tetragonal Mg₆VZnO₈ (No. 123), neutral missing O atom (next to 5 Mg and 1 Zn), 32-atom supercell
functional: HSE06
mean radial displacement of the defect's first coordination shell (positive outward): -0.023 angstrom
maximum host-atom displacement Δr_max: 0.434 angstrom

trigonal Hf₃Ti₂VN₆ (No. 156), neutral missing Ti atom (site 2 of 2), 48-atom supercell
functional: r2SCAN
mean radial displacement of the defect's first coordination shell (positive outward): 0.068 angstrom
maximum host-atom displacement Δr_max: 0.231 angstrom

cubic Nb₃Mo₅ (No. 229), neutral missing Mo atom (next to 2 Mo and 6 Nb), 32-atom supercell
functional: r2SCAN
mean radial displacement of the defect's first coordination shell (positive outward): -0.036 angstrom
maximum host-atom displacement Δr_max: 0.048 angstrom

Mg3Pt2PdGa3 (P31m), neutral Ga vacancy, 27-atom cell
functional: r2SCAN
mean radial displacement of the defect's first coordination shell (positive outward): 0.231 angstrom
maximum host-atom displacement Δr_max: 0.349 angstrom

rhombohedral rubidium hydrogen sulfide (No. 160), neutral missing Rb atom, 36-atom supercell
functional: PBEsol
mean radial displacement of the defect's first coordination shell (positive outward): -0.585 angstrom
maximum host-atom displacement Δr_max: 0.677 angstrom

monoclinic PdNi₃N (No. 12), neutral missing Ni atom (site 1 of 3), 30-atom supercell
functional: r2SCAN
mean radial displacement of the defect's first coordination shell (positive outward): 0.075 angstrom
maximum host-atom displacement Δr_max: 0.075 angstrom

monoclinic SrAg₆Zn₆ (No. 12), neutral missing Ag atom (site 1 of 3), 26-atom supercell
functional: r2SCAN
mean radial displacement of the defect's first coordination shell (positive outward): -0.025 angstrom
maximum host-atom displacement Δr_max: 0.219 angstrom

Sn5Ge2Si9 (P1), neutral Si vacancy (site 6 of 9), 32-atom cell
functional: r2SCAN
mean radial displacement of the defect's first coordination shell (positive outward): -0.223 angstrom
maximum host-atom displacement Δr_max: 0.731 angstrom

orthorhombic IrGaS (No. 31), neutral missing Ga atom, 24-atom supercell
functional: r2SCAN
remark: doubtful: the result may have an error that comes from the set-up or the analysis
mean radial displacement of the defect's first coordination shell (positive outward): 0.009 angstrom

rhombohedral MnCo₂Al₄ (No. 166), neutral missing Al atom (10-fold site), 42-atom supercell
functional: PBEsol
mean radial displacement of the defect's first coordination shell (positive outward): -0.099 angstrom
maximum host-atom displacement Δr_max: 0.166 angstrom

YTiIr2Al (I-4m2), neutral Y vacancy, 25-atom cell
functional: r2SCAN
mean radial displacement of the defect's first coordination shell (positive outward): 0.007 angstrom
maximum host-atom displacement Δr_max: 0.075 angstrom

monoclinic La₃Ag₅Zn₆ (No. 12), neutral missing La atom (18-fold site), 28-atom supercell
functional: r2SCAN
mean radial displacement of the defect's first coordination shell (positive outward): -0.026 angstrom
maximum host-atom displacement Δr_max: 0.249 angstrom

tetragonal La₁₂AgAl₃ (No. 123), neutral missing La atom (site 2 of 5), 32-atom supercell
functional: r2SCAN
remark: doubtful: the cell's symmetry or starting geometry may have kept it from a lower structure
mean radial displacement of the defect's first coordination shell (positive outward): -0.174 angstrom
maximum host-atom displacement Δr_max: 0.268 angstrom

monoclinic In₂Ga₅P₂As₅ (No. 8), neutral missing In atom (next to 1 As and 3 P), 42-atom supercell
functional: r2SCAN
mean radial displacement of the defect's first coordination shell (positive outward): -0.194 angstrom
maximum host-atom displacement Δr_max: 0.249 angstrom

layered perovskite Rb₂NiF₄, neutral missing Rb atom, 28-atom supercell
functional: PBEsol
mean radial displacement of the defect's first coordination shell (positive outward): 0.073 angstrom
maximum host-atom displacement Δr_max: 0.149 angstrom

monoclinic VMn₂Se₃ (No. 6), neutral missing Se atom (next to 2 Mn and 2 V), 24-atom supercell
functional: rVV10
mean radial displacement of the defect's first coordination shell (positive outward): -0.130 angstrom
maximum host-atom displacement Δr_max: 0.821 angstrom